DFT results

optB88-vdW//rev-vdW-DF2 predicts that cyclo[C(CH2CH3)(SiH)CHCHCHCH] adsorbed on Si-terminated IrSi(011) (axes b < a < c) (remark: the same calculation in rev-vdW-DF2 missed its lab check) has a formation energy (against CH4(g), SiH4(g) and H2(g)) of 4.87 eV.

r2SCAN+rVV10 gives a free-standing (011) slab of polar orthorhombic (Pca21) ZrO₂ with 8 cation layers (polar axis c, with 3 × (O replaced by NH) on each face per 38 Å² cell) (remark: not checked against measurements; it may have no barrier to the lower form; only metastable) an effective coordination number in cation layer 1 (counted from the polarization's positive face) of 5.5, an effective coordination number in cation layer 2 (counted from the polarization's positive face) of 6.6, an effective coordination number in cation layer 3 (counted from the polarization's positive face) of 6.6, an effective coordination number in cation layer 4 (counted from the polarization's positive face) of 6.3, an effective coordination number in cation layer 5 (counted from the polarization's positive face) of 6.4 and an effective coordination number in cation layer 6 (counted from the polarization's positive face) of 6.5.

HSE06 on r2SCAN geometries predicts that a Ga atom (bonded to 4 O; 2.80 Å from the defect) at interstitial H (charge -1; as a hydroxyl; nearest metals Ga at 2.4 Å, Zn at 2.5 Å, Ga at 2.8 Å, Ga at 2.9 Å and In at 3.0 Å) in amorphous In-Ga-Zn oxide (In:Ga:Zn = 4:2:3) (remark: such values missed their lab check; a learned potential made the glass; it may ionize in a larger cell; metals trap two of the electrons, and in HSE06 such forms are almost never as stable as charge +1; includes a lasting rearrangement of the glass) has a quadrupole coupling C_Q of ⁷¹Ga of 13.3 MHz.

scalar-relativistic ωB97M-V predicts that an isolated neutral Fe–Ag atom pair (lowest electronic state found, relative to the separate atoms) (remark: not checked against measurements) has an interaction energy (0.3 Å apart) of 7849.6 eV, an interaction energy (0.35 Å apart) of 5276.2 eV, an interaction energy (0.4 Å apart) of 3669.4 eV, an interaction energy (0.45 Å apart) of 2635.0 eV, an interaction energy (0.5 Å apart) of 1942.0 eV and an interaction energy (0.6 Å apart) of 1034.4 eV.